Computed values

| Compound | Space group | Functional | Shear modulus G [GPa] | Young's modulus [GPa] | Poisson coefficient | Mass per unit volume [g/cc] | B [GPa] | Elastic anisotropy (universal index) | expt. |
|---|---|---|---|---|---|---|---|---|---|
| La-Zn-Al compound La3Zn2Al9 | Immm, orthorhombic | r²SCAN | 53.7 | 130 | 0.21 | 4.53 | 73.9 | 0.29 | - |
| CaRh2P2 (calcium rhodium phosphide) | I4/mmm, tetragonal | r²SCAN | 78.3 | 199 | 0.27 | 6.57 | 146 | 0.09 | - |
| La-Rh-Au-Zn compound La2RhAu3Zn4 | P-4m2, tetragonal | r²SCAN | 18.2 | 51.5 | 0.41 | 10.2 | 99.1 | 1.5 | - |
| Ba2NbMoO6 (barium niobium molybdenum oxide) | Fm-3m, cubic | r2SCAN+U | 96.5 | 243 | 0.26 | 6.67 | 166 | 0.14 | - |
| BaSc2S4 (barium scandium sulfide) | Pnma, orthorhombic | r²SCAN | 41.2 | 104 | 0.26 | 3.69 | 72.2 | 0.07 | - |
| Fe2NiZnN (iron nickel zinc nitride) | Cmmm, orthorhombic | r²SCAN | 80.4 | 210 | 0.31 | 7.62 | 181 | 0.30 | - |
| Hf-Ta-Mn compound HfTaMn2 | P4/mmm, tetragonal | r²SCAN | 87.7 | 230 | 0.31 | 13.1 | 201 | 0.60 | - |
| Rb2W2O3(O2)4·3H2O | P-1, triclinic | r²SCAN | 10.2 | 26.8 | 0.32 | 4.34 | 24.2 | 1.0 | - |
| Y3FeZn | C2/m | r²SCAN | 19.1 | 51.0 | 0.33 | 5.14 | 51.0 | 0.93 | - |
| Pr2MgGe2 (praseodymium magnesium germanide) | P4/mbm, tetragonal | r²SCAN | 49.9 | 121 | 0.21 | 5.98 | 68.4 | 0.73 | - |
| GeNb3S6 | P63/mcm | r²SCAN | 50.0 | 121 | 0.21 | 4.56 | 65.1 | 0.64 | GeNb3S6 (2H-NbS2 superstructure, hexagonal): density 4.64 g/cm³ (calculated from lattice parameters, X-ray) |
| Sr2YFe3O8 | P4/mmm | r2SCAN+U | 73.5 | 189 | 0.29 | 5.31 | 145 | 0.54 | - |
| V-Pd-Zn compound VPd9Zn2 | P4/mmm, tetragonal | r²SCAN | 53.8 | 146 | 0.36 | 10.9 | 175 | 1.6 | - |
| C11H18EuI2N4O3 | P-1, triclinic | r2SCAN+rVV10 | 5.8 | 15.3 | 0.33 | 2.48 | 14.1 | 1.9 | - |
| Tb-Ir-In compound Tb4IrIn | F-43m, cubic | r²SCAN | 32.1 | 83.5 | 0.30 | 9.82 | 69.2 | 0.02 | - |
| C4H12F10N2Th2 | P2_1/c, monoclinic | r2SCAN+rVV10 | 26.3 | 68.0 | 0.29 | 4.49 | 54.7 | 1.2 | - |
| indium(I) chloride | Cmcm, orthorhombic | r2SCAN+rVV10 | 8.9 | 23.3 | 0.31 | 4.44 | 20.2 | 2.0 | density 4.18 g/cm³ (red, 298 K) |
| Co-Pt compound Co5Pt2 | C2/m, monoclinic | r²SCAN | 82.6 | 220 | 0.33 | 13.2 | 218 | 1.7 | - |
| Mg-Ni-Zn compound MgNi3Zn4 | P4/mmm, tetragonal | r²SCAN | 47.0 | 125 | 0.33 | 7.58 | 125 | 3.1 | - |
| Ba4Mn3ZrO12 (barium manganese zirconium oxide) | R-3m, rhombohedral | r2SCAN+U | 67.0 | 172 | 0.29 | 6.18 | 134 | 0.58 | - |
| Rh4SiSb3 | Pm, monoclinic | r²SCAN | 66.0 | 173 | 0.31 | 9.56 | 153 | 0.56 | - |
| C14H10Br2Cu2N4 | C2/c, monoclinic | r2SCAN+rVV10 | 6.7 | 17.1 | 0.27 | 2.28 | 9.0 | 3.2 | - |
| Y2Ni4RhGe3 (yttrium nickel rhodium germanide) | P-4m2, tetragonal | r²SCAN | 38.5 | 106 | 0.38 | 7.75 | 141 | 0.70 | - |
| Ti-Ni-Zn compound Ti2Ni4Zn3 | C2/m, monoclinic | r²SCAN | 59.2 | 159 | 0.34 | 7.84 | 166 | 2.7 | - |
| Cu5Na2Si4O14 | P-1, triclinic | r²SCAN | 39.4 | 97.6 | 0.24 | 3.88 | 26.4 | 7.6 | - |
| HfCoB4 (hafnium cobalt boride) | Pbam, orthorhombic | r²SCAN | 186 | 453 | 0.22 | 9.08 | 269 | 0.19 | - |
| ZnPt2PdMg2Sc2 | P-4m2, tetragonal | r²SCAN | 39.8 | 107 | 0.35 | 8.64 | 115 | 1.6 | - |
| Ag3SiF7 | Cm, monoclinic | r²SCAN | 10.2 | 28.2 | 0.39 | 5.65 | 33.9 | 4.0 | - |
| C10H8CoN2S2 | C2/c, monoclinic | r2SCAN+rVV10 | 7.6 | 19.6 | 0.29 | 1.71 | 10.7 | 6.4 | - |
| Sr-Ca-Zn-Bi compound SrCaZnBi2 | Cmc2_1, orthorhombic | r2SCAN+rVV10 | 24.5 | 60.5 | 0.23 | 6.59 | 36.4 | 0.64 | - |
| hexagonal Tb(OH)3 | P63/m | r²SCAN | 34.9 | 92.0 | 0.32 | 5.74 | 81.8 | 0.27 | density 5.72 g/cm³ |
| potassium tetrafluorocuprate(II) | Cmce, orthorhombic | r²SCAN | 20.1 | 52.1 | 0.30 | 3.35 | 42.1 | 0.46 | K2CuF4 (tetragonal): shear modulus 20.28 GPa (298 K, Hill average of single-crystal constants, Brillouin scattering), Poisson's ratio 0.272 (298 K, Hill average of measured single-crystal constants, Brillouin scattering), density 3.31 g/cm³ (298 K, X-ray density), bulk modulus 37.63 GPa (298 K, adiabatic, Hill average of single-crystal constants, Brillouin scattering) |